First-principles data

[harmonic transition-state theory on optB88-vdW//rev-vdW-DF2] MoCl5* dissociation to MoCl4* + Cl* on CH3/Mo(110) with 7.1 CH3 species/nm², cell cross-section 1.12 nm^2 (remark: the same calculation in rev-vdW-DF2 missed its lab check on clean surfaces' barriers; the layer rearranges into a higher form than its reference, and a lower one may exist; may be too fast, as any rise to the separated fragments isn't counted): log10(kf/s⁻¹) at 200 °C = 7.6, log10(kf/s⁻¹) at 300 °C = 8.5, log10(kf/s⁻¹) at 400 °C = 9.1, log10 of the reactive sticking coefficient at 300 °C, neglecting site blocking by the layer = 0.0
[HSE06] Al-doped tetragonal HfO2 (P42/nmc, 6.25% cation substitution, 1.56% of O sites vacant for charge compensation) with dopants sequentially filling adjacent cation planes perpendicular to the b axis of the polar phase, Hf30Al2O63 periodic cell, no epitaxial constraint, relaxed lattice (remark: the same calculation in r2SCAN+rVV10 missed its lab check; the tetragonal cell is distorted, and is tetragonal only on average; the cell is held, and may deform if free; linear only in small fields): direction-averaged clamped-strain static permittivity = 34.9, lowest principal static κ at fixed strain = 20.2, middle eigenvalue of the static dielectric tensor at fixed strain = 40.2, highest principal static relative permittivity at constant strain = 44.2
[HSE06 (relaxed in HSE06)] (2H)_O in low-density a-InGaZnO4 (density 4.75 g/cm³) (remark: a learned potential made the glass; not checked against measurements): standard deviation over sites of the reaction energy per H for filling the vacancy from H2 gas, charge state 0 empty and 0 filled, Fermi level at the CBM = 0.22 eV, standard deviation over sites of the reaction energy per H for filling the vacancy from H2 gas, charge state +2 empty and 0 filled, Fermi level at the CBM = 0.36 eV
[HSE06] α-aluminum oxide (space group R-3c), Nb_Al center, lowest formation energy configuration for each q (remark: not checked against measurements): lowest diagonal component of the elastic dipole tensor in its principal axes, for charge state +2 and a Fermi level at the valence band edge (positive if it swells the crystal) = 9.9 eV, middle eigenvalue of the elastic dipole tensor, charge state +2, EF at the valence band maximum (positive for lattice expansion) = 9.9 eV, largest elastic dipole eigenvalue at charge +2, Fermi energy at the valence-band maximum (positive if the lattice expands) = 24.8 eV
[r2SCAN] LiRhIn2 (space group Fm-3m) (remark: not checked against measurements): G/A (ballistic) across (001) = 0.804 ×10¹⁵ S/m², G/A (ballistic) across (110) = 0.770 ×10¹⁵ S/m², G/A (ballistic) across (111) = 0.802 ×10¹⁵ S/m², orientation-averaged ballistic conductance per unit area = 0.792 ×10¹⁵ S/m²
[HSE06 ΔSCF] SiO2-capped Si0.75Ge0.25(110) pseudomorphically strained to silicon, Si atom (bonded to 4 Si at 2.38 to 2.54 Å; 1.4 Å from the defect's centre; 0.3 Å into the Si0.75Ge0.25 from the interface) at an O vacancy (charge 0; 0.9 Å into the amorphous SiO2 from the interface) in a stack (remark: atoms' shifts narrowly missed their lab check; one small model of the interface; the frozen core made Si's shifts 12% too large in test molecules): Si 2p BE shift vs. the same atom without the defect = -0.60 eV
[B2GP-PLYP-D3(BJ)//ωB97X-D3(BJ)] gaseous Ni(OH), name: hydroxonickel (remark: not checked against measurements; a ground state's spin is unsure; spin-contaminated; an electronic state is unsure): vertical photodetachment energy of the anion = 1.39 eV
[ωB97M-V/C-PCM//B3LYP-D4] the aqueous cleavage of the Si-Si bond of SiH(OSiH3)2-SiH3 (a cluster model of silicon's native oxide) by F⁻, 3 further explicit waters, etchant at 1 mol/L, an alternative to the lowest path found, associative path (remark: this method missed its lab check; rough, as a constrained structure stands in for a saddle): maximum Gibbs energy rise from the reactants or any minimum to a later transition state at 25 °C = 48.0 kJ/mol